According to PBEsol, titanium on the silicon site (Ti_Si) in β-Si3N4 (P6_3/m) (charge-neutral) (remark: its small supercell probably lowers the symmetry) has an on-site force constant of Ti along the softest direction of 25.9 eV/Å², a middle eigenvalue of the on-site force-constant matrix of Ti of 31.3 eV/Å² and an on-site force constant of Ti along the stiffest direction of 37.5 eV/Å².